formula & method & remark & result \\
\hline
IrTe$_{2}$ on AlGaAs$_{2}$ (110) & r²SCAN with HSE06 band edges & this method failed its lab check & Schottky barrier to the conduction band 0.95 eV; Schottky barrier to the valence band 0.79 eV \\
I4/m Ti5Te4(110) on I-42d CdSnAs2(110) & r²SCAN+rVV10 with HSE06 band edges & this method failed a lab check: a barrier's change between two metals on one substrate & Schottky barrier to the conduction band 0.11 eV; Schottky barrier to the valence band 0.08 eV \\
TaC (100) contact on LaCuO$_{2}$ (01$\bar{1}$2) & r²SCAN+rVV10 with HSE06 band edges & this method failed a lab check: a barrier's change between two metals on one substrate & Schottky barrier to the conduction band 1.12 eV; Schottky barrier to the valence band 2.69 eV \\
Ag (001) coating on WO$_{3}$ (010) & r²SCAN+rVV10 with HSE06 band edges & - & Schottky barrier to the conduction band 0.11 eV \\
I4/mmm MoSi2(001) on I-4 Cu2ZnSnSe4(100) & r²SCAN+rVV10 with HSE06 band edges & this method failed a lab check: a barrier's change between two metals on one substrate & Schottky barrier to the conduction band 0.15 eV; Schottky barrier to the valence band 0.61 eV \\
YAg on AlGaAs$_{2}$ (001) & r²SCAN with HSE06 band edges & this method failed its lab check & Schottky barrier to the conduction band 0.24 eV; Schottky barrier to the valence band 1.49 eV \\
Ir (001) coating on Li$_{3}$PO$_{4}$ (010) & r²SCAN+rVV10 with HSE06 band edges & - & Schottky barrier to the conduction band 4.17 eV \\
PrMg (110) contact on GdGaO$_{3}$ (001) & r²SCAN+rVV10 with HSE06 band edges & this method failed a lab check: a barrier's change between two metals on one substrate; 4f levels left out & Schottky barrier to the conduction band 2.07 eV; Schottky barrier to the valence band 3.76 eV \\
Ti$_{2}$Pd$_{3}$ on Si (100) & r²SCAN with HSE06 band edges & this method failed its lab check & Schottky barrier to the conduction band 0.50 eV; Schottky barrier to the valence band 0.62 eV \\
Ni$_{2}$Si on Si (111), with Mo segregation & r²SCAN with HSE06 band edges & this method failed its lab check & Schottky barrier to the conduction band 0.25 eV; Schottky barrier to the valence band 0.87 eV \\
Ni3B on Ge(110) & r²SCAN with HSE06 band edges & this method failed its lab check & Schottky barrier to the conduction band 0.58 eV; Schottky barrier to the valence band 0.07 eV \\
Ru$_{5}$Si$_{3}$ (010) contact on Cu$_{2}$MgSiSe$_{4}$ (010) & r²SCAN+rVV10 with HSE06 band edges & this method failed a lab check: a barrier's change between two metals on one substrate & Schottky barrier to the conduction band 1.23 eV; Schottky barrier to the valence band 0.89 eV \\
Ti$_{5}$Al$_{2}$C$_{3}$ (0001) contact on CaNb$_{2}$O$_{6}$ (010) & r²SCAN+rVV10 with HSE06 band edges & this method failed a lab check: a barrier's change between two metals on one substrate & Schottky barrier to the conduction band 0.83 eV; Schottky barrier to the valence band 4.45 eV \\
Ti$_{2}$AlN (0001) contact on cubic HfO$_{2}$ (111) & r²SCAN+rVV10 with HSE06 band edges & this method failed a lab check: a barrier's change between two metals on one substrate & Schottky barrier to the conduction band 1.16 eV; Schottky barrier to the valence band 4.27 eV \\
YZn12 on ZnSe(110) & r²SCAN with HSE06 band edges & this method failed its lab check & Schottky barrier to the conduction band 0.53 eV; Schottky barrier to the valence band 1.76 eV \\
Zr$_{3}$Te (110) contact on SrF$_{2}$ (110) & r²SCAN+rVV10 with HSE06 band edges & this method failed a lab check: a barrier's change between two metals on one substrate & Schottky barrier to the conduction band 1.95 eV; Schottky barrier to the valence band 7.12 eV \\